First-principles data

[scalar-relativistic Hartree-Fock] free pair of neutral hydrogen and sodium atoms, lowest electronic state found, head-on collision, by centre-of-mass energy (remark: not checked against measurements): distance of closest approach r0 at E = 1 eV = 1.299 Å, distance of closest approach r0 at E = 3 eV = 1.130 Å, distance of closest approach r0 at E = 10 eV = 0.833 Å, distance of closest approach r0 at E = 30 eV = 0.527 Å, distance of closest approach r0 at E = 100 eV = 0.3246 Å, distance of closest approach r0 at E = 300 eV = 0.1964 Å
[RPBE//rev-vdW-DF2] SiHCl₃* -> SiHCl₂* + Cl* on PtSi(011) with Si termination, in the b < a < c setting (remark: the saddle is mainly another motion than the bond's breaking; the reactant is unbound in this method, so this means little): activation barrier relative to the adsorbed reactant = 0.69 eV